{"compound": "tetragonal Bi5InSr2", "space_group": "No. 139", "method": "DFT (PBEsol)", "lowest optical phonon frequency at Γ (imaginary shown as negative) [cm^-1]": 24.95}